Compound, Case, Method, Remark, Result
"bare, unpassivated (100) TiN", "Cl atom (bonded to Ti of the surface; one of 2 alike) of reacted WCl6 (split into Cl4W (on N and Ti) and 2 × Cl (on Ti)), adsorption density 0.86 nm⁻²", r²SCAN on r²SCAN+rVV10 geometries, other products may be lower, "Bader charge of Cl (ground state) -0.64 e; Bader charge of Cl (with the core hole, counting its charge) 0.01 e; adsorbate's gain of Bader electrons with the core hole (which overstates the charge transfer) 0.54; range of the initial-state Cl 2p3/2 shifts over the like atoms (highest less lowest) 0.05 eV"
bare Rh(111), "Cl atom (in Cl3W; bonded to W, and to 2 Rh of the surface) of the adsorbed product of the step WCl4* → WCl3* + Cl* (earlier: WCl5 dissociates at its bond to Cl), coverage 1.01 per nm²", r²SCAN on r²SCAN+rVV10 geometries, the product may have lower forms, "Bader charge of Cl (ground state) -0.46 e; Bader charge of Cl (with the core hole, counting its charge) -0.04 e; adsorbate's gain of Bader electrons with the core hole (which overstates the charge transfer) 0.74"
bare Al(111) slab, "Cl atom (bonded to Al of the surface) of the adsorbed product of the step TiCl4 → TiCl3* + Cl*, adsorption density 0.91 nm⁻²", r²SCAN on r²SCAN+rVV10 geometries, the product may have lower forms, "Bader charge of Cl (ground state) -0.82 e; Bader charge of Cl (with the core hole, counting its charge) -0.10 e; adsorbate's gain of Bader electrons with the core hole (which overstates the charge transfer) 0.42"
hydroxylated anatase TiO2 (001) facet with 4.7 singly coordinated OH groups per nm², "Cl atom (in Cl2HOTi; bonded to Ti; one of 2 alike) of the adsorbed product of the step O-TiCl3* + H2O → O-TiCl2(OH)* + HCl (earlier: TiCl4 binds at O-H and loses Cl as HCl), adsorption density 0.78 nm⁻²", r²SCAN on r²SCAN+rVV10 geometries, the real surface's full reconstruction is left out; the product may have lower forms, "Bader charge of Cl (with the core hole, counting its charge) 0.09 e"
bare W(110) slab, "Cl atom (bonded to Al) of intact adsorbed AlCl3, adsorption density 0.88 nm⁻²", r²SCAN on r²SCAN+rVV10 geometries, "at best metastable, as a reacted form is lower", Bader charge of Cl (ground state) -0.80 e
hydroxylated (-111) surface of monoclinic HfO2 with 2.3 terminal and 2.3 bridging OH groups per nm², "Cl atom (bonded to W, and to Hf of the surface; one of 3 alike) of intact adsorbed WCl6, adsorption density 0.76 nm⁻²", r²SCAN on r²SCAN+rVV10 geometries, "at best metastable, as a reacted form is lower; a bond of the surface opens", "Bader charge of Cl (ground state) -0.48 e; Bader charge of Cl (with the core hole, counting its charge) 0.06 e; adsorbate's gain of Bader electrons with the core hole (which overstates the charge transfer) 0.20"
"Ge(111), with one H on each top Ge atom", "Cl atom (in ClMoO2; bonded to Mo) of the adsorbed product of the step Ge-H* + MoO2Cl2 → Ge-MoO2Cl* + HCl, coverage 0.80 per nm²", r²SCAN on r²SCAN+rVV10 geometries, the product may have lower forms, Bader charge of Cl (ground state) -0.51 e
AlN(0001) surface with 3/4 of the topmost Al atoms terminated by OH and the remaining 1/4 by H2O, "Cl atom (bonded to Mo; one of 2 alike) of intact adsorbed MoO2Cl2, adsorption density 1.00 nm⁻²", r²SCAN on r²SCAN+rVV10 geometries, "the slab has an unscreened polarization field; the surface is metastable, as it has a lower form", Bader charge of Cl (ground state) -0.48 e; range of the initial-state Cl 2p3/2 shifts over the like atoms (highest less lowest) 0.15 eV
"bare, unpassivated (110) InAs", "Cl atom (in Cl3Ti; bonded to Ti; one of 3 alike) of the adsorbed product of the step TiCl4 → TiCl3* + Cl*, adsorption density 0.64 nm⁻²", r²SCAN on r²SCAN+rVV10 geometries, the product may have lower forms, "Bader charge of Cl (ground state) -0.58 e; Bader charge of Cl (with the core hole, counting its charge) 0.03 e; adsorbate's gain of Bader electrons with the core hole (which overstates the charge transfer) 0.36; range of the initial-state Cl 2p3/2 shifts over the like atoms (highest less lowest) 0.33 eV"
an extra Cl atom in amorphous Ru37Ta37N26, "in one cell, at the highest saddle of the easiest endless path, with nearby atoms Ru 2.25, Ru 2.26, Ru 2.33, Ru 2.37, Ru 2.44, Ta 2.47 Å away", r²SCAN, a learned potential made the glass, Bader charge of Cl -0.68 e; rough partial volume of Cl 24.4 Å³; largest displacement of a host atom (one of Ru) 0.74 Å